Within r2SCAN, hexagonal Y4TeS3 (P63/mmc) is found to have a plasma frequency along the a axis of 2.9 eV and an ωp (E ∥ c) of 1.6 eV.
Within r2SCAN, SrMg6Zn6 (Immm) is found to have a ħω_p of 5.3 eV, an rms Fermi velocity √⟨v_F²⟩ of 0.79 ×10⁶ m/s, a ħω_ln of 15 meV, a root-mean-square phonon energy ħω_2 weighted by electron–phonon coupling of 18 meV, an EPC constant λ × second moment of the phonon energy ⟨ω²⟩ of 110 meV² and a phonon energy at which the cumulative electron-phonon coupling λ(ω) reaches half its total of 13 meV.